Calculated properties

- Ga3Al3Mn2 (C222), under biaxial strain of -1.2% in the (001) plane: GGA-PBEsol maximum first-shell bond length around manganese 2.700 Å, relative change in the (001) interplanar spacing 0.756 %
- CoPtFe5Mn (Amm2), at 5 GPa: GGA-PBEsol maximum first-shell bond length around manganese 2.993 Å, volume change -2.425 %